Crystal  Space group  Method  Electron band mass [m0]
CaClCs<sub>2</sub>I<sub>3</sub>  Immm  r2SCAN-L  0.61
Au2Ga2Se3S  Pm  DFT (LDA)  1.23
GeHgNa<sub>2</sub>Se<sub>4</sub>  I-42m  DFT-PBEsol  0.34
Li2ZnSiS4  I-42m  r2SCAN+SOC  0.29